Computed values

Eu6ZnIn [No. 187] | PET-OMat-S (machine-learned potential) | elastic constant C44 7.30 GPa
CuAlTe2 [No. 156] | DFT (PBEsol) (remark: doubtful) | elastic constant C44 15.33 GPa | Voigt-Reuss-Hill Poisson ratio ν_VRH 0.378 | longitudinal acoustic velocity (polycrystalline average) 3.746 km s⁻¹ | vt (polycrystal) 1.658 km s⁻¹ | Debye temperature from elastic constants 185.6 K [measured: CuAlTe2 (chalcopyrite, I-42d): Debye temperature 303 K]
CoNi2Cu2 [No. 166] | PET-OMat-S (machine-learned potential) | elastic constant C44 60.39 GPa
CaAl2ZrO6 [P4/mmm] | rigid-ion Morse (force field) | elastic constant C44 134.6 GPa
LiPd2Sb [No. 225] | r2SCAN meta-GGA | elastic constant C44 56.09 GPa | Voigt-Reuss-Hill Poisson ratio ν_VRH 0.377
TiCrTe2 [P-3m1] | MACE-MPA-0 (machine-learned potential) (remark: doubtful: it relaxed to a cell whose proportions differ from the given one's by over 8%) | elastic constant C44 55.43 GPa | Voigt-Reuss-Hill Poisson ratio ν_VRH 0.333 | longitudinal acoustic velocity (polycrystalline average) 3.919 km s⁻¹ | vt (polycrystal) 1.961 km s⁻¹ | Debye temperature from elastic constants 231.2 K
FePd [No. 166] | EAM (force field) | elastic constant C44 45.99 GPa | Voigt-Reuss-Hill Poisson ratio ν_VRH 0.361 | longitudinal acoustic velocity (polycrystalline average) 4.888 km s⁻¹ | vt (polycrystal) 2.282 km s⁻¹ | Debye temperature from elastic constants 323.0 K
L12 La3In [Pm-3m] | DFT-LDA | elastic constant C44 25.95 GPa | Voigt-Reuss-Hill Poisson ratio ν_VRH 0.304 | longitudinal acoustic velocity (polycrystalline average) 3.174 km s⁻¹ | vt (polycrystal) 1.683 km s⁻¹ | Debye temperature from elastic constants 179.2 K
ω-Ta [P6/mmm] | DFT-LDA | elastic constant C44 -6.25 GPa
LaYMn2O6 [No. 164] | SevenNet-l3i5 (machine-learned potential) | elastic constant C44 73.74 GPa | Voigt-Reuss-Hill Poisson ratio ν_VRH 0.327 | longitudinal acoustic velocity (polycrystalline average) 6.471 km s⁻¹ | vt (polycrystal) 3.283 km s⁻¹ | Debye temperature from elastic constants 456.8 K
B3AlP3As [No. 156] | GFN1-xTB (tight binding) | elastic constant C44 56.29 GPa | Voigt-Reuss-Hill Poisson ratio ν_VRH 0.232 | Vickers hardness HV from an empirical formula 11.93 GPa | longitudinal acoustic velocity (polycrystalline average) 8.336 km s⁻¹ | vt (polycrystal) 4.924 km s⁻¹ | Debye temperature from elastic constants 666.4 K
AlGa2SbAs2 [No. 156] | DFT (PBEsol) (remark: doubtful) | elastic constant C44 32.59 GPa | Voigt-Reuss-Hill Poisson ratio ν_VRH 0.288 | Vickers hardness HV from an empirical formula 4.694 GPa | longitudinal acoustic velocity (polycrystalline average) 4.611 km s⁻¹ | vt (polycrystal) 2.518 km s⁻¹ | Debye temperature from elastic constants 287.0 K